Calculations on a surface Mo atom (bonded to H and 10 Mo; level with the adsorbate-free surface's top heavy atom; one of 2 alike) beside reacted SiH3 (split into SiH (on Mo) and 2 × H (on Mo)) on clean Mo(110) surface (coverage 0.89 per nm²) with r2SCAN+rVV10 (remark: other products may be lower) yield a bond length Mo-H of 1.90 Å, a shortest bond length Mo-Mo of 2.65 Å and a longest bond length Mo-Mo of 3.15 Å.